DFT results

formula, space group, case, theory, remark, result
gas-phase ion-pair formation e⁻ + FeCp(SiH3)(CO)2 → FeCp(CO)2⁺ + SiH3⁻ + e⁻, -, -, PBE0-D3(BJ)//ωB97X-D3(BJ), not checked against measurements; the double hybrid and the other functionals disagree, thermochemical threshold energy at 0 K 8.09 eV
amorphous oxide with a metal composition of In:Ga:Zn = 4:1:1, -, "O atom (bonded to 3 In and 1 Zn; 3.95 Å from the defect) at an O vacancy holding one H (charge -1; as H on metal; the missing O was bonded to 3 In and 1 Ga; nearest metals In at 1.6 Å, In at 1.7 Å, In at 2.5 Å, In at 3.3 Å and In at 3.4 Å)", LAK on r2SCAN geometries, "such values missed their lab check; a learned potential made the glass; it may ionize in a larger cell; metals trap two of the electrons, and in HSE06 such forms are almost never as stable as charge +1", quadrupole coupling C_Q of ¹⁷O 2.82 MHz
"loss of the P(CH₃)₃ ligand from Cu(P(CH₃)₃)* to the Cu(111) surface, leaving Cu*", -, -, harmonic transition-state theory on RPBE//rev-vdW-DF2, -, "log10 of the forward rate constant in s⁻¹ (200 °C) 1.4; log10 of the forward rate constant in s⁻¹ (300 °C) 3.3; log10 of the forward rate constant in s⁻¹ (400 °C) 4.6; log10 of the backward rate constant in s⁻¹ (300 °C, per site at unit coverages) 8.3"
an isolated pair of neutral B and Pd atoms, -, "lowest electronic state found, positive if the Pd end is positive", scalar-relativistic r2SCAN, -, dipole moment (0.9 Å apart) -0.44 D; dipole moment (1 Å apart) -0.27 D; dipole moment (1.1 Å apart) -0.08 D; dipole moment (1.2 Å apart) 0.11 D; dipole moment (1.3 Å apart) 0.32 D; dipole moment (1.4 Å apart) 0.55 D
clean Ru(0001), -, "reaction Hf(NMe2)4 → Hf(NMe2)3* + NMe2* (Hf(NMe2)4 = tetrakis(dimethylamido)hafnium) at a full inhibitor layer of diethyl sulfide (bound by Et2S → C2H5S* + C2H5*; 2.5 per nm²), less one molecule per cell,, 1.57 nm² cell", r2SCAN+rVV10, "not checked against measurements; the inhibitors move aside, over an unknown barrier", reaction energy (from the separated reactants to the adsorbed products) -1.19 eV
beta-Si3N4, P63/m, "vacancy on N's site, 2c (on the threefold axis) N site, charge +1, no free-carrier scattering, 1e20 defects/cm³, averaged over directions", HSE06 (partly with r2SCAN force constants) + T-matrix and Boltzmann transport, the same calculation in r2SCAN missed its lab check on dopants that give free carriers; the defect's scattering is probably a little low; this method makes the pure crystal's conductivity far too high; a lower structure may have been missed; this charge state may not be the stable one, lattice thermal conductivity at 200 K 153 W/(m K); lattice thermal conductivity at 400 K 80.4 W/(m K); lattice thermal conductivity at 600 K 55.6 W/(m K)
α-quartz silica, "P3₂21, #154", "Sb_Si, in its lowest form at each charge", r²SCAN, not checked against measurements, transition level above valence band (0/-1) 3.31 eV; pressure coefficient of the transition level's height above the valence band (0/-1) 87 meV/GPa; pressure coefficient of the transition level's depth below the conduction band (0/-1) 6 meV/GPa
HiPr-amd adsorbed on Ni/Si-terminated NiSi(111), -, "HiPr-amd: N,N'-diisopropylacetamidine", optB88-vdW//rev-vdW-DF2, the same calculation in rev-vdW-DF2 missed its lab check, "adsorption energy (negative if bound) -2.41 eV; formation energy (against CH4(g), NH3(g) and H2(g)) 4.22 eV"
TiCl4 adsorbed on amorphous Al2O3 with 7.2 OH per nm², -, "coverage 0.90 per nm², intact", ωB97M-V//r2SCAN+rVV10, "not checked against measurements; one small patch, and a learned potential made the glass; the surface is metastable, as it has a lower form", adsorption energy (negative if bound) -1.71 eV
a-TiO₂ with an OH site density of 4.1 sites/nm², -, "TiCl4 adsorbed, 1.46 nm² cell", rev-vdW-DF2//r2SCAN+rVV10, not checked against measurements; one patch of a glass that a learned potential made; the adsorbed molecule has a nearly broken bond, molecular adsorption energy (negative if bound) -1.23 eV
silicon dangling bond back-bonded to three oxygen atoms near the interface of SiO₂ with Si₀.₇₅Ge₀.₂₅(110) coherently strained to Si, -, "4.3 Å into the amorphous SiO2 from interface 2, total charge 0, reaction: Si• + H2O → Si-OH + H", r2SCAN + transition-state theory with a kT/h prefactor, one path at one site in one model; an end point may not be fully relaxed; not checked against measurements, log10 of the zero-point-corrected reverse rate per second (at 125 °C) 0.0; log10 of the zero-point-corrected reverse rate per second (at 400 °C) 5.5
B4 zinc oxide, -, "Pd_Zn, net spin 3 μB at charge +1 and 2 μB at charge 0", HSE, "such barriers missed their lab check, and real ones can be far lower", Marcus capture barrier (electron capture at charge +1) 0.11 eV; classical capture barrier from the configuration-coordinate curves (hole capture at charge 0) 0.06 eV; Marcus capture barrier (hole capture at charge 0) 0.04 eV
rutile TiO2 with 4 Al for Ti and 2 O vacancies in 12 formula units, -, "one quasi-random cell, stress-free, space group Pm, the ideal rutile cell's axes a ≤ b", GGA-PBEsol, not checked against measurements, lattice constant a 4.547 Å; lattice constant b 4.547 Å; lattice constant c 2.931 Å; volume per formula unit 30.25 Å³; largest deviation of a cell angle from 90° 3.1 degrees
clean Pt(111) vs. amorphous SiO₂ with 4.1 OH/nm², -, "initial uptake of HfCl4 after the inhibitor aniline (100 Pa; a layer with a one-molecule gap in each cell wherever it stays), precursor at 10 Pa", transition-state theory on r2SCAN+rVV10 (no better than guessing on published processes), "this method missed its lab check on sticking probabilities; first steps on ideal surfaces, not a film's selectivity; one patch of a glass that a learned potential made; the slab has a lower form; this approach missed its lab check on selectivity", log10 of the uptake rate on Pt(111) over that on SiO2 (150 °C) 0.0
monolayer MoSe2 on a polar monolayer of α-In2Se3-type Ga2Se3, -, "2×2 on √3×√3 cells, rotated by 30°, the polar layer strained to fit, the polar layer's dipole towards MoSe2, which lies on its fourfold side", rev-vdW-DF2, not checked against measurements, valence band offset (MoSe2's edge minus the polar layer's) -0.402 eV; valence band edge of MoSe2 relative to the vacuum below the polar layer -6.568 eV
AlSb, F-43m, "coherent twin boundary on (111), a rotation twin, under 2% compressive biaxial strain in the plane", HSE06 on r2SCAN geometries, -, step in an electron's potential energy across the fault (going towards the cation face) 0.000 eV
PtAl intermetallic, "P2₁3, #198", Al_Pt, r2SCAN + dilute-defect thermodynamics, not checked against measurements, effective (Arrhenius) formation energy at 300 °C (stoichiometric crystal) 2.43 eV; effective (Arrhenius) formation energy at 300 °C (0.2 at.% excess Al) 0.00 eV; effective (Arrhenius) formation energy at 300 °C (0.2 at.% excess Pt) 3.98 eV
reaction TaCl* + H* → Ta* + HCl* on N-terminated ε-TaN(10-11), -, -, r2SCAN+rVV10//rev-vdW-DF2, "the same calculation in rev-vdW-DF2 missed its lab check; freeing the products takes more than this barrier; only an estimate, as no saddle converged; a reactant or product has no intact minimum", activation barrier from the separately adsorbed reactants 3.91 eV
gas-phase DEA channel GeH(SiH₃) + e⁻ → GeH⁻ + SiH₃, -, -, B2GP-PLYP-D3(BJ)//ωB97X-D3(BJ), not checked against measurements, thermochemical threshold energy at 0 K 1.34 eV
amorphous oxide with a metal composition of In:Ga:Zn = 2:1:2, -, "O atom (bonded to 1 In, 1 Ga and 2 Zn at 1.84 to 2.34 Å), defect-free, quenched sample 3", HSE06 on r2SCAN geometries, such values missed their lab check; a learned potential made the glass, quadrupole coupling C_Q of ¹⁷O 4.04 MHz
bare Mo(110), -, "CF3COOH adsorbed, 1.12 nm² cell", transition-state theory on rev-vdW-DF2//r2SCAN+rVV10, this method missed its lab check on desorption, Arrhenius activation energy of molecular desorption (250 °C) 2.06 eV; log10 of the rate constant of molecular desorption in s⁻¹ (150 °C) -6.0; log10 of the rate constant of molecular desorption in s⁻¹ (250 °C) -1.3; log10 of the rate constant of molecular desorption in s⁻¹ (350 °C) 1.9; log10 of the rate constant of molecular desorption in s⁻¹ (450 °C) 4.1
zinc blende AlN with Zn on 8.33% of the cation sites and V on 4.17% of the cation sites, -, "stress-free, one quasi-random Al42Zn4V2N48 cell", r²SCAN, not checked against measurements, lattice constant a 4.394 Å
c-silicon, -, "Beᵢ, net spin 1 μB at charge +1 and 0 μB at charge 0, in a metastable form at charge 0", HISS, -, mass-weighted displacement ΔQ between the charge states (+1/0) 0.77 amu^½ Å; largest displacement of an atom between the charge states (+1/0) 0.04 Å
wurtzite-phase GaN (0001) layer between two grounded O-terminated RuO₂ (101) contacts, -, "8 cation planes thick, rutile RuO2 strained to fit the film, single domain, planes counted from the interface that the polarization points away from", r2SCAN+rVV10, not checked against measurements; the electrode is strained by up to 5.2%; an electrode reconstructed; an interface reacted, out-of-plane polar cation-anion offset in cation plane 1 1.04 Å; out-of-plane polar cation-anion offset in cation plane 2 0.62 Å; out-of-plane polar cation-anion offset in cation plane 3 0.62 Å; out-of-plane polar cation-anion offset in cation plane 4 0.62 Å; out-of-plane polar cation-anion offset in cation plane 5 0.62 Å; out-of-plane polar cation-anion offset in cation plane 6 0.62 Å